| crystal | symmetry | system | method | remark | energy of formation [eV] |
|---|---|---|---|---|---|
| CaGa2O4 | No. 227 | V_Ca⁰, 28-atom cell, from the pure elements | r²SCAN+D3(BJ) | - | 9.39 |
| V6MoFe | No. 123 | Vac_V⁰ (site 1 of 3), 32-atom cell, from the pure elements | r²SCAN-L | doubtful: it includes the strain energy of another functional's geometry | 1.85 |
| In5AlAs3Sb3 | P3m1 | neutral In-on-Sb antisite (site 2 of 3), 36-atom cell, from the pure elements | PBEsol | - | 1.29 |
| Ti4Cr2C3N3 | No. 156 | Cr_Ti⁰ (site 4 of 4), 48-atom cell, from the pure elements | r²SCAN+rVV10 | - | 2.65 |
| BaSn2F5I | Pmma | neutral I vacancy, 36-atom cell, from the pure elements | AM05 | doubtful: it includes the strain energy of another functional's geometry | 3.15 |
| ordered GaP0.5Sb0.5 | No. 1 | P_Ga⁰ (site 5 of 6), 24-atom cell, from the pure elements | LDA | doubtful: it includes the strain energy of another functional's geometry | 1.81 |
| Sc2Rh6B | No. 225 | V_B⁰, 36-atom cell, from the pure elements | MACE-MPA-0 (machine-learned potential) | - | 2.24 |
| Zr3V2C5 | C2/m | neutral Zr vacancy (site 2 of 2), 30-atom cell, from the pure elements | r²SCAN+D3(BJ)-ATM | doubtful: it includes the strain energy of another functional's geometry | 6.94 |
| HfPt9Zn2 | P4/mmm | neutral B interstitial, 24-atom cell, from the pure elements | r²SCAN+SOC | doubtful: it includes the strain energy of another functional's geometry | -0.08 |
| AuSb2F12 | No. 2 | V_F⁰ (site 4 of 6), 30-atom cell, from the pure elements | HSE06+D3(BJ) | doubtful: it includes the strain energy of another functional's geometry | 2.18 |
| LuH2Br | - | V_Br⁰ in a sheet, 32-atom cell, from the pure elements | LDA | doubtful: it includes the strain energy of another functional's geometry | 4.12 |
| Cd5B3O9Cl | No. 8 | V_Cd⁰ (next to 2 Cl and 4 O), 36-atom cell, from the pure elements | WC | doubtful: it includes the strain energy of another functional's geometry | 4.65 |
| TiTaRu6 | No. 123 | Ta_Ru⁰ (next to 8 Ru and 4 Ti), 32-atom cell, from the pure elements | HSE06 | doubtful: it includes the strain energy of another functional's geometry | -1.34 |
| InGa4AlSb6 | No. 8 | V_Sb⁰ (site 4 of 4), 36-atom cell, from the pure elements | mBEEF | doubtful: it includes the strain energy of another functional's geometry | 3.01 |
| Ir2CuZn5 | No. 139 | Ir_Cu⁰, 32-atom cell, from the pure elements | MACE-MPA-0 (machine-learned potential) | - | 0.39 |
| RhCoP | No. 129 | V_Co⁰, 24-atom cell, from the pure elements | PET-OMat-S (machine-learned potential) | - | 0.84 |